DFT results

formula	symmetry	theory	remark	result
CuZnN	F-43m	DFT (r2SCAN)	-	density 7.253 g/cm³; mean distance to the nearest neighbour 2.199 Å; lattice constant a 5.077 Å; mean distance from the Cu site to its 4 nearest neighbours 2.199 Å
InNb	#141	DFT (PBEsol)	-	density 9.027 g/cm³; mean distance to the nearest neighbour 2.918 Å; lattice constant a 4.126 Å; lattice constant c 8.977 Å; mean distance from the In site to its 12 nearest neighbours 3.005 Å
TiGe$_{3}$	#139	DFT (PBEsol)	doubtful	density 6.682 g/cm³
ordered CdS$_{0.5}$Te$_{0.5}$	#166	DFT (r2SCAN)	-	density 6.594 g/cm³; mean distance to the nearest neighbour 2.846 Å; lattice constant a 4.079 Å; lattice constant c 20.16 Å; mean distance from the Cd site to its 6 nearest neighbours 2.896 Å